First-principles data

trigonal Zr2Hf2C in P-3m1 by GGA-PBEsol (remark: without LO-TO splitting) → ω_max(Γ) 580 cm^-1
Z-phase CrTaN, +1% (100) biaxial strain by HISS (remark: without LO-TO splitting) → ω_max(Γ) 623 cm^-1
WMoPtAl in F-43m, on the lattice of WMoNiAl by HSE06 (remark: without LO-TO splitting) → ω_max(Γ) 338 cm^-1
In4Ga3AlSb8 in P-4m2 by GGA-PBEsol (remark: without LO-TO splitting) → ω_max(Γ) 310 cm^-1
Sn3Si4C3 in R3m, +3% biaxial strain in the (0001) plane, other dimensions held by r²SCAN (remark: doubtful: the k-mesh, or the interpolation on it, may be too coarse; without LO-TO splitting) → ω_max(Γ) 817 cm^-1
tetragonal HfNb8 in I4/mmm, at the lattice parameters of Nb8V by SevenNet-0 (machine-learned potential) (remark: without LO-TO splitting) → ω_max(Γ) 161 cm^-1
hexagonal titanium digermanide (TiGe2) in P6222 by HISS (remark: without LO-TO splitting) → ω_max(Γ) 292 cm^-1
monoclinic AlGaInSb3 in Cm by PET-OMAD-S (machine-learned potential) (remark: without LO-TO splitting) → ω_max(Γ) 303 cm^-1
rhombohedral Mg4N2ClI in R-3m by GGA-PBEsol (remark: without LO-TO splitting) → ω_max(Γ) 531 cm^-1
tetragonal RuNiSrGe2 in I-4m2, +3% (001) biaxial strain, out-of-plane dimension fixed by GGA-PBEsol (remark: without LO-TO splitting) → ω_max(Γ) 262 cm^-1
cubic BiInY6O2 in Fm-3m, +1% [110] uniaxial strain by HSE06 (remark: without LO-TO splitting) → ω_max(Γ) 364 cm^-1
BaPdO3 in P63mc by GGA-PBEsol (remark: without LO-TO splitting) → ω_max(Γ) 600 cm^-1
cubic ZnCoSb in F-43m by HSE06 (remark: without LO-TO splitting) → ω_max(Γ) 229 cm^-1
orthorhombic ZrSrSi2O7 in Cmcm by r2SCAN+D3(BJ) (remark: without LO-TO splitting) → ω_max(Γ) 1217 cm^-1
orthorhombic GaBNAs in Amm2 by PET-OMat-S+D3(BJ) (machine-learned potential) (remark: without LO-TO splitting) → ω_max(Γ) 1347 cm^-1
hexagonal MgTi4C2P in P-6m2 by GGA-PBEsol (remark: without LO-TO splitting) → ω_max(Γ) 622 cm^-1